First-principles data

WC run on Cu-Sn compound Cu2Sn in Fd-3m finished: calculated band-gap energy = 0.0 eV
HISS run on Cd2Ba2O2SeTe in P3m1, constrained to the Ba2Zn2O2SeTe lattice finished: calculated band-gap energy = 2.2 eV